{"compound": "reaction Al(C2H5)(Cp)* → Al(C2H5)* + (Cp)* on Al/Co-terminated CoAl(110)", "method": "rev-vdW-DF2", "Al-C distance in the transition state (breaking bond) [Å]": 2.68, "magnitude of the transition state's imaginary frequency (rigid slab) [cm-1]": 145, "net Bader charge on the adsorbate in the transition state [e]": 0.12, "zero-point correction to the forward barrier [eV]": -0.01}